Calculated properties

LDA + Landauer transport run on (43-74) twin boundary of TaN with the WC structure (remark: the same calculation in r2SCAN missed its lab check on pure metals' clean boundaries; a lower structure may exist; sensitive to the cell, as the crystal has few channels; its magnetic state is unsure) finished: spin-up specific resistance = 46.6 fΩ m², specific resistance of the spin-down channel = 46.6 fΩ m²
r2SCAN + Landauer transport run on Σ11 (113)[1-10] symmetric tilt grain boundary in L1₂ Al₃Sc with Co at the Al site, solute concentration per unit boundary area: 1.81 nm⁻² (remark: this method missed its lab check on pure metals' clean boundaries; the solute hardly binds there; the solute's site lies off the boundary plane; what a magnetic solute adds depends strongly on the functional; the functionals differ on the solute's moment; may not be converged) finished: spin-up specific resistance = 3.77 fΩ m², specific resistance of the spin-down channel = 3.62 fΩ m²